Calculated properties

When tetragonal Y₅CuIn₄ (space group P4/mmm) is calculated with PET-OMat-S (machine-learned potential), the lowest optical phonon at the zone centre (negative if imaginary) is 39.32 cm⁻¹.
We ran HSE on the tetragonal Y₂Rh₂Au(100) surface (space group P4/mbm) (10.7 Å film) and found that its work function is 3.06 eV.
We ran r²SCAN on the tetragonal ordered Cd₀.₅Zn₀.₅S(110) surface (space group I4̄2d) (4.0 Å film) and found that its electron affinity is 3.50 eV.
We ran r²SCAN on a neutral Hf vacancy defect in cubic HfTiFeIr (space group F4̄3m) (32-atom cell) (remark: doubtful) and found that its density of states within about 0.4 eV of the Fermi level is 0.581 states/eV per atom, its spin polarisation near the Fermi level is 4.88 % and its largest spin moment on one atom is 2.453 μB.
When tetragonal LaCu₂P₂ (space group P4/nmm) is calculated with PET-MAD-S 1.6 (machine-learned potential) (remark: without LO-TO splitting), the top optical phonon is 306 cm-1.
We ran HSE on rhombohedral Mg₂HfGeO₆ (space group R3) and found that its energy of mixing from MgGeO3 and MgHfO3 in the R-3 structure is 31.43 meV/atom.
When FePt4Pd4 (space group I4/mmm) is calculated with GGA-PBEsol (remark: without LO-TO splitting), the top optical phonon is 202 cm-1.
When the rhombohedral Pt₆Zn₈Al(0001) surface (space group R3̄) (10.3 Å film) is calculated with optPBE-vdW, the work function is 4.50 eV.